Simulation summary

- VReSe3Te in No. 6, -2% biaxial strain in the (001) plane: rev-vdW-DF2 atomic volume 21 A^3/atom
- ordered CaS0.8Se0.2 in No. 12: DFT-PBEsol E_form -2.2 eV per atom
- In3AlP2Sb2 in No. 8: SevenNet-0 (machine-learned potential) Hill-averaged shear modulus G_H 16.37 GPa, Young's modulus (Voigt–Reuss–Hill average) 43.95 GPa, Poisson's ratio (Voigt–Reuss–Hill average) 0.342, Vickers hardness predicted by an empirical model 2.473 GPa, v_L (polycrystal) 3.785 km s⁻¹, polycrystalline transverse sound velocity 1.855 km s⁻¹
- W3Ge4 in I4/mmm: PET-OMAD-S (machine-learned potential) (remark: without LO-TO splitting) maximum zone-center phonon frequency (no LO-TO splitting) 255 cm-1
- LaCu2AsP in No. 65: PET-OMat-S (machine-learned potential) B_0 89 GPa
- Ta2Cr3Fe in R-3m: AM05 theoretical energy band gap 0.0 eV
- Ba2YAgO4 in No. 123, at 20 GPa: DFT (LDA) theoretical direct gap E_g,dir 1.058 eV
- CaSF in No. 12: AM05 Debye temperature from elastic constants 339.1 K
- Sr2Mn4GaSi3 in Amm2: DFT-PBEsol net magnetic moment μ 0.8 Bohr magnetons per atom
- Sr2PtCd3Ga4 in No. 115: DFT (r2SCAN) atomic volume 23 A^3/atom
- C5H8Se3 in No. 15: rVV10 atomic volume 13 A^3/atom
- HfFeBC in P4/nmm, +3% biaxial strain in the (001) plane: PET-OMat-S (machine-learned potential) (remark: not the ground state) atomic volume 11 A^3/atom